{"compound": "BaMnGa₂Ge", "space_group": "P4/mmm", "method": "MACE-MPA-0 (machine-learned potential)", "bulk modulus B_0 [GPa]": 55}
{"compound": "ZnHfN₂", "space_group": "I4̄2d", "method": "AM05", "relative total energy (P3m1 phase taken as zero) [meV per atom]": 113.1}
{"compound": "Y3RhIn2Al3", "space_group": "P-62m", "method": "HSE06 hybrid DFT", "remark": "doubtful: it includes the strain energy of another functional's geometry", "ΔE_f [eV atom⁻¹]": -0.79}
{"compound": "NbIr", "space_group": "P4/mmm", "system": "-0.5% uniaxial strain along [100]", "method": "HSE06 hybrid DFT", "theoretical band-gap energy [eV]": 0.00, "lab value": "unstrained NbIr (phase not stated): band gap 0 eV (a metal, no gap)"}
{"compound": "Ba₂SrCaSb₂", "space_group": "P4̄m2", "method": "r2SCAN+SOC", "cell volume per atom [A^3/atom]": 39.1}
{"compound": "InGaGe2O7", "space_group": "Imma", "method": "r2SCAN+D3(BJ)", "ΔE_f [eV atom⁻¹]": -1.83}
{"compound": "ordered K₂Se₀.₅S₂.₅", "space_group": "Cm", "method": "DFT (PBEsol)", "m_e* [m_0]": 0.56}
{"compound": "TiNi2", "space_group": "Fd-3m", "method": "EAM (force field)", "remark": "without LO-TO splitting", "highest Γ-point phonon frequency [cm⁻¹]": 404}
{"compound": "Ca₄Fe", "space_group": "Pm3̄m", "system": "same cell size and shape as Ca₄Pt", "method": "DFT (PBEsol)", "N(E) within ~0.2 eV of E_F [states/eV per atom]": 1.081, "spin polarization around the Fermi energy [%]": -35.79, "largest single-site spin moment (m_max) [μ_B]": 2.304}
{"compound": "InAl₄N₂P₃", "space_group": "R3m", "method": "SevenNet-l3i5 (machine-learned potential)", "Voigt–Reuss–Hill shear modulus [GPa]": 26.85, "E_Hill [GPa]": 73.11, "stiffness matrix element C11 [GPa]": 123.9, "stiffness matrix element C12 [GPa]": 86.81, "stiffness matrix element C13 [GPa]": 49.88, "stiffness matrix element C33 [GPa]": 170.3}
{"compound": "potassium azide", "space_group": "P4/mmm", "method": "DFT (PBEsol)", "stiffness matrix element C44 [GPa]": 0.14}
{"compound": "BaLaHf2O6", "space_group": "P4/mmm", "method": "DFT-LDA", "remark": "doubtful: it includes the strain energy of another functional's geometry", "ΔE_f [eV atom⁻¹]": -3.59}